DFT results

## hexagonal PtNiSi (P6<sub>3</sub>/mmc), P = 7.5 GPa
WC results
density of states at the Fermi level: 0.507 states/eV per atom

## hexagonal PtSb (P6<sub>3</sub>/mmc), initial structure: wurtzite
WC results
remark: doubtful: it includes the strain energy of another functional's geometry
energy relative to the P63/mmc structure: 270.4 meV/atom

## rhombohedral ordered Sc<sub>0.8</sub>In<sub>0.2</sub>N (R-3m), (0001) in-plane biaxial strain of +2.4%
PBE results
energy relative to the unstrained cell: 17.68 meV/atom
mean in-plane stress, positive in tension: 9.802 GPa

## rhombohedral ordered Cd<sub>0.75</sub>Zn<sub>0.25</sub>Se<sub>0.25</sub>Te<sub>0.75</sub> (R3m), P = 1 GPa
Stillinger-Weber (force field) results
volume: 30 Å³ per atom

## Ga5P3As2 (I-4m2)
PBE results
electron effective mass: 0.06 electron masses

## cubic CsRbAgInBr<sub>6</sub> (F-43m)
HSE06 results
theoretical smallest direct gap: 1.163 eV

## tetragonal MnFeCo<sub>2</sub>Ni<sub>4</sub> (P-4m2)
PBE results
magnetic moment: 1.4 μB per atom

## rhombohedral In<sub>3</sub>Ga<sub>3</sub>AlSb<sub>7</sub> (R3m), -1% uniaxial deformation along [0001]
LAK results
theoretical band gap: 0.0 eV